Simulation summary

We ran DFT-LDA on the orthorhombic Al4Ga2La(100) surface (Cmmm) (8.5-Å-thick slab) and found that its N(E) within ~0.2 eV of EF is 0.499 states/eV per atom.